PdNa2As2 in Cmcm, orthorhombic, (100) face, d_slab = 9.0 Å by PET-MAD-S 1.6+D3(BJ) (machine-learned potential) -> surface energy per unit area 0.6 J m-2
IrCo3Ni2 in P-3m1, (10-10) surface, 4.4 Å film by GGA-PBEsol -> magnetic moment per atom 1.2 μB/atom
Pb5S2Se3 in C2/m, neutral Se vacancy (site 2 of 2), 30-atom cell, from the pure elements by MACE-MPA-0 (machine-learned potential) -> formation energy E_f 2.0 eV
Ge3Si3N8 in R-3m, neutral Ge vacancy (6-fold site), 28-atom cell by GGA-PBE -> largest local spin magnetic moment μ_spin 0.211 μB
GeSi11 in P1, Ga substituting for Si (site 4 of 6), 1 in 33 by PET-MAD-S 1.6 (machine-learned potential) -> substitution energy 0.2 eV
Cd2SeSO8 in Pm, monoclinic by r²SCAN -> computed largest spacing between adjacent energy levels near the Fermi level 2.873 eV, computed energy separation between the highest filled and lowest empty states 2.873 eV
ZrHfMg2O6 in R3, rhombohedral by GGA-PBE -> average ε_∞ 3.997, directionally averaged long-wavelength refractive index 1.999, optical birefringence (extraordinary minus ordinary) -0.162
Y2H6P3F3 in P321, neutral H vacancy, 42-atom cell by GGA-PBEsol -> net magnetic moment of the simulation cell (spin only) 1 μB, largest local spin magnetic moment μ_spin 0.641 μB
GaRhNb2 in Pmmm, orthorhombic, (110) face, d_slab = 6.9 Å by GGA-PBE -> density of states within about 0.2 eV of the Fermi energy 0.800 states/eV per atom
ZrGe in Pnma by GGA-PBE -> mean atomic volume 19 A^3/atom
Si5GeN8 in Pm, monoclinic, C_N defect (site 7 of 8), site fraction 1/24 by GGA-PBE -> a 7.763 Å, b 2.977 Å, c lattice constant 7.768 Å, mean distance between the dopant and its 3 nearest neighbours 1.837 Å, ΔV/V (per-atom volumes) 0.837 %
AlGa2InO6 in R3, rhombohedral by r2SCAN+rVV10 -> ΔH_f -2.4 eV/atom
YMg in P-6m2, hexagonal, Vac_Y[0] defect (next to 3 Mg and 9 Y), simulation box of 24 atoms by MS2 -> density of states within about 0.4 eV of the Fermi energy 0.997 states/eV per atom
Ti3TaSi4 in Pmmm, orthorhombic, Vac_Si[0] defect (site 1 of 2), simulation box of 32 atoms by GGA-PBEsol -> density of states within about 0.4 eV of the Fermi energy 0.679 states/eV per atom
NiPtSi2 in Pm, monoclinic by r²SCAN -> a 4.834 Å, b 3.321 Å, c lattice constant 9.739 Å, angle β between the conventional lattice vectors a and c 90.32 °
W2MoN3 in Amm2, neutral Mo-on-W antisite (site 2 of 2), 30-atom cell, from the pure elements by r²SCAN -> formation energy E_f -0.6 eV